K3Na8Fe(NO3)2(SO4)6·6H2O in R-3 / r2SCAN+U+rVV10 / shear modulus 16.4 GPa / Young's modulus 42.3 GPa / Poisson ratio 0.29 / density 2.35 g/cm³ / hydrostatic bulk modulus 34.4 GPa / universal anisotropy index 0.28 [lab value: density = 2.287 g/cm³ (ungemachite, measured specific gravity)]